DFT results

Measurements on SiO2 (amorphous) find an ionisation energy of 9.4 eV.
Task: estimate the GGA-PBE result for the (0001) surface of alpha-quartz SiO2 [P3221] (5.4 Å film).
Answer: ionization energy 8.26 eV

Task: estimate the GGA-PBEsol result for rhombohedral CoCu(11-20) [R-3m] (slab thickness = 8.6 Å).
Answer: mean nearest-neighbour (NN) spacing 2.389 angstrom, distance between the top and bottom atomic planes of the slab 7.414 angstrom and shortest interatomic distance 2.295 angstrom

Task: estimate the GGA-PBE result for monoclinic Al₃Ni₂Rh [C2/m].
Answer: N(E) within ~0.4 eV of EF 0.465 states/eV per atom

Q: What does HSE give for a sheet of ZrSnS2Se2 [Pm] (1 layer)?
A: The calculated Eg^dir is 1.188 eV.

Q: What does PBE+D3(BJ) give for a freestanding sheet of orthorhombic ordered W₀.₅Mo₀.₅S₂ [Pmmn] (3 monolayers)?
A: The cleavage energy is 0.56 J/m2.

Task: estimate the r2SCAN+rVV10 result for a freestanding sheet of monoclinic ordered Mg₀.₅Cd₀.₅ClBr [Cm] (3 monolayers) (remark: doubtful).
Answer: EA 3.54 eV

Task: estimate the GFN1-xTB (tight binding) result for orthorhombic ordered In₀.₂₅Al₀.₇₅As [Amm2].
Answer: atomic volume 22.1 Å³ per atom

Task: estimate the DFT-LDA result for substitutional Ta on the Nb site in orthorhombic HfN₃NbZr [Imm2] (20% Ta substitution).
Answer: N(E) within ~0.4 eV of EF 0.335 states/eV per atom

Task: estimate the PBE+D3(BJ) result for rhombohedral ClO₃Rb [R3m].
Answer: calculated electronic band gap 5.47 eV

Q: What does HSE06@PBE give for rhombohedral BiNaTe₂(11-20) [R-3m] (slab thickness = 4.5 Å)?
A: The EA is 3.06 eV.

Q: What does r²SCAN give for the neutral Nb self-interstitial in tetragonal LaNbO₄ [I4₁/a] (supercell size: 24 atoms)?
A: The max. displacement of host atoms is 0.314 angstrom.

Q: What does PET-MAD-S 1.6 (machine-learned potential) give for tetragonal CaGaN(100) [P4/nmm] (slab thickness = 8.8 Å)?
A: The γ_surf is 1.18 J/m2.

Q: What does GGA-PBE give for orthorhombic Cu₂MoTi [Pmn2₁]?
A: The unit-cell edge length a is 4.405 angstrom, the b-axis lattice constant is 4.802 angstrom, the cell length c is 5.305 angstrom, the density is 8.018 g/cm3, the mean nearest-neighbour (NN) spacing is 2.593 angstrom and the shortest interatomic distance is 2.591 angstrom.

Q: What does DFT-LDA give for a neutral Ge vacancy in cubic ordered Si₀.₈₇₅Ge₀.₁₂₅ [P-43m] (32-atom supercell, Ge-rich conditions) (remark: doubtful: it includes the strain energy of another functional's geometry)?
A: The formation energy E_f is 3.86 eV.

Q: What does PET-MAD-S 1.6 (machine-learned potential) give for monoclinic ordered In₀.₅Ga₀.₅P₀.₅Sb₀.₅ [Cm]?
A: The atomic volume is 27.3 Å³ per atom.

Q: What does AM05 give for a neutral Si vacancy (site 2 of 3) in trigonal C₄Si₃Ta [P3m1] (pure-element reservoirs, 32-atom supercell) (remark: doubtful: it includes the strain energy of another functional's geometry)?
A: The formation energy E_f is 5.37 eV.

Task: estimate the DFT-LDA result for a neutral Mg vacancy (next to 2 Ge and 10 Mg) in rhombohedral GeMg₅ [R32] (supercell size: 24 atoms).
Answer: N(E) within ~0.4 eV of EF 0.419 states/eV per atom

Task: estimate the GGA-PBEsol result for substitutional Cd on the Ga site (site 1 of 3) in trigonal ordered In₀.₂₅Ga₀.₇₅N [P3m1] (substitution level 1/12).
Answer: unit-cell edge length a 3.283 angstrom, cell length c 10.82 angstrom, mean dopant–neighbour distance over the 4 closest atoms 2.170 angstrom and change in average atomic volume 2.160 %

Q: What does r2SCAN+D3(BJ) give for TaSnS3Se [Pm]?
A: The average layer-to-layer distance is 5.898 angstrom.

Q: What does PBE+D3(BJ) give for monoclinic ordered BiSbSe₀.₅S₁.₅Te [Pm]?
A: The formation energy referenced to the P2/m phases of BiSbSe₂Te and BiSbS₂Te is -0.313 meV per atom.

Task: estimate the LAK result for orthorhombic ordered Mg₀.₇₅Zn₀.₂₅Te₀.₅Se₀.₅ [Cmmm] (remark: doubtful: it includes the strain energy of another functional's geometry).
Answer: formation energy referenced to the Cmmm phases of Mg₃ZnTe₄ and Mg₃ZnSe₄ 39.22 meV per atom

Task: estimate the AM05 result for a neutral Hf-on-Zr antisite (4-fold site) in HfZr2TiO8 [I-4] (24-atom cell).
Answer: calculated widest gap in the density of states around EF 3.372 eV and calculated HOMO-LUMO gap 3.372 eV

Q: What does DFT-LDA give for orthorhombic IIn(001) [Cmcm] (slab thickness = 9.3 Å)?
A: The EA is 3.75 eV.

Q: What does GGA-PBE give for hexagonal GdH₃O₃(0001) [P6₃/m] (slab thickness = 5.4 Å)?
A: The ionization energy is 5.40 eV.

Q: What does r²SCAN give for MgHgSeTe [R3m]?
A: The unit-cell edge length a is 4.449 angstrom and the cell length c is 21.68 angstrom.

Q: What does GGA-PBEsol give for triclinic ordered InGa₀.₅Al₁.₅PN₂ [P1] (remark: doubtful: it includes the strain energy of another functional's geometry)?
A: The E_form is -0.55 eV atom⁻¹.

Task: estimate the GGA-PBE result for trigonal ordered Cd₀.₂₅Hg₀.₂₅Zn₀.₅S(11-20) [P3m1] (slab thickness = 6.0 Å).
Answer: γ_surf 0.28 J/m2

Q: What does SevenNet-l3i5 (machine-learned potential) give for cubic ordered AuAl₁.₂₅Ga₀.₇₅ [P-43m]?
A: The atomic volume is 19.0 Å³ per atom.

Q: What does GGA-PBE give for NaLiTaNbO6 [R3]?
A: The calculated electronic band gap is 3.21 eV.

Q: What does DFT-LDA give for a freestanding sheet of ordered In₀.₅Ga₀.₅Se (remark: doubtful)?
A: The ionization energy is 6.04 eV.

Task: estimate the PW91 result for the (110) surface of zinc-blende SiGe [F-43m] (6.0 Å film, hydrogen-capped).
Answer: ionization energy 4.70 eV

Q: What does HSEsol give for a freestanding sheet of ordered BiSbSe₀.₇₅S₀.₂₅Te₂ (remark: doubtful: it includes the strain energy of another functional's geometry)?
A: The E_mix (reference: BiSbSeTe₂ and BiSbSTe₂ sheets of the same type) is -0.069 meV per atom.